Calculated properties

amorphous indium gallium zinc oxide with an atomic ratio of In:Ga:Zn = 1:3:2, O atom (bonded to 1 In and 2 Ga; to 2 In and 2 Ga without the defect; 2.80 Å from the defect) at interstitial H (charge -1; as H on metal; nearest metals In at 1.7 Å, Zn at 1.9 Å, Ga at 2.3 Å, Ga at 2.9 Å and In at 3.3 Å) by r2SCAN (remark: not checked against measurements; a learned potential made the glass; usually not the lowest form at this charge; without the cell's charged background, about 0.2 eV higher per unit of positive charge; with the core hole its sign may differ) -> O 1s binding energy shift without final-state effects, relative to the O average in the defect-free film 0.19 eV, O 1s BE shift (initial state only, same atom, defective minus pristine) -0.23 eV
amorphous In-Ga-Zn oxide (In:Ga:Zn = 2:1:1), O atom (bonded to 2 In and 1 Ga; to 2 In, 1 Ga and 1 Zn without the defect; 3.15 Å from the defect) at interstitial H (charge -1; as a hydroxyl; nearest metals In at 2.6 Å, In at 2.7 Å, Zn at 2.8 Å, Ga at 2.8 Å and Zn at 3.2 Å) by r2SCAN (remark: not checked against measurements; a learned potential made the glass; it may ionize in a larger cell; metals trap two of the electrons, and in HSE06 such forms are almost never as stable as charge +1; without the cell's charged background, about 0.2 eV higher per unit of positive charge; with the core hole its sign may differ) -> O 1s binding energy shift without final-state effects, relative to the O average in the defect-free film -0.29 eV, O 1s BE shift (initial state only, same atom, defective minus pristine) -0.33 eV
amorphous InGaZnO4 of low density (4.75 g/cm³), O atom (bonded to 2 In and 1 Ga; 3.79 Å from the defect) at interstitial H (charge -1; as H on metal; nearest metals In at 1.8 Å, Ga at 3.0 Å, Ga at 3.0 Å, In at 3.0 Å and Zn at 3.1 Å) by r2SCAN (remark: not checked against measurements; a learned potential made the glass; usually not the lowest form at this charge; without the cell's charged background, about 0.2 eV higher per unit of positive charge; with the core hole its sign may differ) -> O 1s binding energy shift without final-state effects, relative to the O average in the defect-free film -0.15 eV, O 1s BE shift (initial state only, same atom, defective minus pristine) -0.04 eV
amorphous indium gallium zinc oxide with an atomic ratio of In:Ga:Zn = 1:3:6, O atom (neighbours Zn at 1.97 Å (which has 4 O), Zn at 2.00 Å (4 O), In at 2.03 Å (5 O); 2.81 Å from the defect) at an O vacancy (charge 0; the missing O was bonded to 1 In, 2 Ga and 1 Zn; nearest metals Ga at 1.6 Å, Ga at 1.7 Å, Zn at 1.8 Å, In at 2.8 Å and Ga at 3.2 Å) by r2SCAN (remark: not checked against measurements; a learned potential made the glass; with the core hole its sign may differ) -> O 1s binding energy shift without final-state effects, relative to the O average in the defect-free film -0.36 eV, O 1s BE shift (initial state only, same atom, defective minus pristine) 0.25 eV
a-InGaO (In:Ga = 1:2), O atom (bonded to 1 In and 3 Ga; 3.05 Å from the defect) at an O vacancy holding two H (charge +2; as one H on metal and a hydroxyl; the missing O was bonded to 1 In and 2 Ga; nearest metals Ga at 1.8 Å, In at 2.1 Å, Ga at 2.2 Å, In at 3.3 Å and Ga at 3.6 Å) by r2SCAN (remark: not checked against measurements; a learned potential made the glass; the structure isn't a minimum in HSE06; without the cell's charged background, about 0.2 eV higher per unit of positive charge; with the core hole its sign may differ) -> O 1s binding energy shift without final-state effects, relative to the O average in the defect-free film 0.29 eV, O 1s BE shift (initial state only, same atom, defective minus pristine) 0.27 eV
amorphous In-Ga-Zn oxide (In:Ga:Zn = 3:2:1), O atom (bonded to 2 In and 1 Ga; 3.15 Å from the defect) at interstitial H (charge -1; as H on metal; nearest metals Zn at 1.8 Å, In at 1.9 Å, Ga at 2.9 Å, Zn at 3.1 Å and In at 3.1 Å) by r2SCAN (remark: not checked against measurements; a learned potential made the glass; usually not the lowest form at this charge; without the cell's charged background, about 0.2 eV higher per unit of positive charge; with the core hole its sign may differ) -> O 1s binding energy shift without final-state effects, relative to the O average in the defect-free film 0.16 eV, O 1s BE shift (initial state only, same atom, defective minus pristine) 0.03 eV
amorphous indium gallium zinc oxide with an atomic ratio of In:Ga:Zn = 1:2:1, O atom (bonded to 1 In and 2 Ga; 3.64 Å from the defect) (the lower in shift of 2 such) at interstitial H (charge -1; as a hydroxyl; nearest metals Ga at 2.5 Å, Ga at 2.6 Å, Zn at 2.6 Å, In at 2.8 Å and Ga at 2.8 Å) by r2SCAN (remark: not checked against measurements; a learned potential made the glass; it may ionize in a larger cell; metals trap two of the electrons, and in HSE06 such forms are almost never as stable as charge +1; without the cell's charged background, about 0.2 eV higher per unit of positive charge; with the core hole its sign may differ) -> O 1s binding energy shift without final-state effects, relative to the O average in the defect-free film 0.03 eV, O 1s BE shift (initial state only, same atom, defective minus pristine) -0.26 eV
amorphous In2O3, O atom (bonded to 4 In; 3.00 Å from the defect) at interstitial H (charge +1; as a hydroxyl; nearest metals In at 2.7 Å, In at 2.7 Å, In at 2.8 Å, In at 3.1 Å and In at 3.3 Å) by r2SCAN (remark: not checked against measurements; a learned potential made the glass; includes a lasting rearrangement of the glass; without the cell's charged background, about 0.2 eV higher per unit of positive charge; with the core hole its sign may differ) -> O 1s binding energy shift without final-state effects, relative to the O average in the defect-free film 0.55 eV, O 1s BE shift (initial state only, same atom, defective minus pristine) -0.03 eV
a-InZnO (In:Zn = 1:3), O atom (bonded to 1 In and 3 Zn; 1.82 Å from the defect) at an O vacancy (charge +2; the missing O was bonded to 2 In and 2 Zn; nearest metals In at 1.6 Å, Zn at 2.8 Å, In at 2.8 Å, Zn at 3.2 Å and Zn at 3.2 Å) by r2SCAN (remark: not checked against measurements; a learned potential made the glass; includes a lasting rearrangement of the glass; without the cell's charged background, about 0.2 eV higher per unit of positive charge; with the core hole its sign may differ) -> O 1s binding energy shift without final-state effects, relative to the O average in the defect-free film 0.46 eV, O 1s BE shift (initial state only, same atom, defective minus pristine) 0.39 eV
amorphous indium gallium zinc oxide with an atomic ratio of In:Ga:Zn = 1:1:4, O atom (bonded to 1 Ga and 3 Zn; 3.27 Å from the defect) at an O vacancy (charge +2; the missing O was bonded to 1 In and 3 Zn; nearest metals Zn at 2.0 Å, Zn at 2.3 Å, In at 2.4 Å, Zn at 2.6 Å and Zn at 3.3 Å) by r2SCAN (remark: not checked against measurements; a learned potential made the glass; without the cell's charged background, about 0.2 eV higher per unit of positive charge; with the core hole its sign may differ) -> O 1s binding energy shift without final-state effects, relative to the O average in the defect-free film -0.08 eV, O 1s BE shift (initial state only, same atom, defective minus pristine) 0.21 eV
a-GaZnO (Ga:Zn = 1:2), O atom (bonded to 1 Ga and 2 Zn; 3.00 Å from the defect) at an O vacancy (charge 0; the missing O was bonded to 2 Ga and 1 Zn; nearest metals Ga at 1.5 Å, Ga at 1.6 Å, Zn at 2.0 Å, Zn at 2.7 Å and Zn at 3.6 Å) by r2SCAN (remark: not checked against measurements; a learned potential made the glass; with the core hole its sign may differ) -> O 1s binding energy shift without final-state effects, relative to the O average in the defect-free film 0.18 eV, O 1s BE shift (initial state only, same atom, defective minus pristine) 0.25 eV
amorphous In-Ga oxide (In:Ga = 3:1), O atom (bonded to 4 In; 3.58 Å from the defect) at interstitial H (charge -1; as a hydroxyl; nearest metals In at 2.5 Å, In at 2.5 Å, In at 2.8 Å, In at 3.0 Å and In at 3.1 Å) by r2SCAN (remark: not checked against measurements; a learned potential made the glass; it may ionize in a larger cell; metals trap two of the electrons, and in HSE06 such forms are almost never as stable as charge +1; includes a lasting rearrangement of the glass; without the cell's charged background, about 0.2 eV higher per unit of positive charge; with the core hole its sign may differ) -> O 1s binding energy shift without final-state effects, relative to the O average in the defect-free film -0.09 eV, O 1s BE shift (initial state only, same atom, defective minus pristine) 0.07 eV
Ga2O3 with an amorphous structure, O atom (bonded to 3 Ga; 2.80 Å from the defect) at an O vacancy holding two H (charge +2; as one H on metal and a hydroxyl; the missing O was bonded to 3 Ga; nearest metals Ga at 1.8 Å, Ga at 1.9 Å, Ga at 2.4 Å, Ga at 3.1 Å and Ga at 3.5 Å) by r2SCAN (remark: not checked against measurements; a learned potential made the glass; without the cell's charged background, about 0.2 eV higher per unit of positive charge; with the core hole its sign may differ) -> O 1s binding energy shift without final-state effects, relative to the O average in the defect-free film 0.01 eV, O 1s BE shift (initial state only, same atom, defective minus pristine) -0.25 eV
amorphous indium gallium zinc oxide with an atomic ratio of In:Ga:Zn = 5:1:3, O atom (bonded to 2 In and 2 Zn; 2.70 Å from the defect) at an O vacancy (charge +2; the missing O was bonded to 4 In; nearest metals In at 2.1 Å, In at 2.4 Å, In at 2.5 Å, In at 2.6 Å and Zn at 3.7 Å) by r2SCAN (remark: not checked against measurements; a learned potential made the glass; without the cell's charged background, about 0.2 eV higher per unit of positive charge; with the core hole its sign may differ) -> O 1s binding energy shift without final-state effects, relative to the O average in the defect-free film 0.56 eV, O 1s BE shift (initial state only, same atom, defective minus pristine) 0.22 eV
amorphous indium gallium zinc oxide with an atomic ratio of In:Ga:Zn = 3:1:1, O atom (bonded to 3 In and 1 Zn; 3.29 Å from the defect) at an O vacancy holding one H (charge +1; as H on metal; the missing O was bonded to 3 In and 1 Ga; nearest metals Ga at 1.7 Å, In at 2.3 Å, In at 2.6 Å, In at 2.7 Å and In at 3.3 Å) by r2SCAN (remark: not checked against measurements; a learned potential made the glass; without the cell's charged background, about 0.2 eV higher per unit of positive charge; with the core hole its sign may differ) -> O 1s binding energy shift without final-state effects, relative to the O average in the defect-free film -0.23 eV, O 1s BE shift (initial state only, same atom, defective minus pristine) 0.09 eV
a-InGaO (In:Ga = 1:1), O atom (bonded to 3 Ga; 2.98 Å from the defect) at an O vacancy (charge +2; the missing O was bonded to 1 In and 2 Ga; nearest metals Ga at 2.3 Å, Ga at 2.3 Å, Ga at 2.6 Å, Ga at 2.8 Å and In at 3.1 Å) by r2SCAN (remark: not checked against measurements; a learned potential made the glass; without the cell's charged background, about 0.2 eV higher per unit of positive charge; with the core hole its sign may differ) -> O 1s binding energy shift without final-state effects, relative to the O average in the defect-free film 0.29 eV, O 1s BE shift (initial state only, same atom, defective minus pristine) 0.43 eV